DFT results

| formula | system | functional | remark | log10 of the ratio of the uptake rate on W(110) to that on TiO$_{2}$ at 150 °C | log10 of the ratio of the uptake rate on W(110) to that on TiO$_{2}$ at 250 °C | log10 of the ratio of the uptake rate on W(110) to that on TiO$_{2}$ at 350 °C |
|---|---|---|---|---|---|---|
| clean W(110) vs. amorphous TiO$_{2}$ with 4.1 OH/nm² | initial uptake of tetrakis(dimethylamido)hafnium with no inhibitor, partial pressure of the precursor: 10 Pa | transition-state theory on r2SCAN+rVV10 (no better than guessing on published processes) | this method missed its lab check on sticking probabilities; first steps on ideal surfaces, not a film's selectivity; one patch of a glass that a learned potential made; this approach missed its lab check on selectivity; uptake on W(110) may be too high | 0.0 | 0.0 | 0.0 |